[SCAN+rVV10] GaAlAs2 (space group P-3m1), (11-20) surface, 9.4 Å film (remark: doubtful: it includes the strain energy of another functional's geometry): surface energy = 0.73 J/m2
[DFT-r2SCAN] Co₃CuAl₄ (space group P4/mmm), (110) surface plane, 4.0 Å thick film: surface energy = 2.23 J/m2
[DFT (LDA)] TaW₃N₄ (space group P6̄m2), (112̄0) surface plane, 7.2 Å thick film (remark: doubtful: it includes the strain energy of another functional's geometry): surface energy = 2.72 J/m2
[DFT-HSE06] YRh₂B₂C (space group I4/mmm), (100) surface plane, 5.6 Å thick film (remark: doubtful: it includes the strain energy of another functional's geometry): surface energy = 2.09 J/m2